crystal & space group & case & method & RPBE band gap [eV] \\
\hline
MnFe2Ge3 & Cmmm & compare: mixture & RPBE & 0.00 \\